First-principles data

cubic antiperovskite Sr3GeO in Pm-3m / r2SCAN+rVV10 / theoretical band gap 0.07 eV
(010) AgBi$_{5}$Ta$_{4}$O$_{18}$ surface in No. 8 / r²SCAN / surface energy 0.82 J/m2